First-principles data

formula  symmetry  method  remark  ΔE for Ga(s) release [eV per atom]
RuRh₄Ga₅  C2/m  r2SCAN meta-GGA  -  1.03
Rh₆Ga₃Si  Pmn2₁  r2SCAN meta-GGA  the crystal is unstable  1.01
Rh5Ga2As  Pbam  r2SCAN meta-GGA  the crystal is unstable  1.26
RhPtGa  Pnma  r2SCAN meta-GGA  -  1.52